Computed values

[DFT (r2SCAN)] molecular O₂ at an interstitial site in a-Ga-Zn-O (Ga:Zn atomic ratio 1:5), EF = EC, O₂ gas reference (remark: a learned potential made the glass; not checked against measurements, and a related check on crystals missed; without dispersion): site-to-site spread (1σ) in formation energy next to voids for charge state 0 = 0.24 eV, site-to-site spread (1σ) in formation energy next to voids for charge state -1 = 0.35 eV, site-to-site spread (1σ) in formation energy next to voids for charge state -2 = 0.31 eV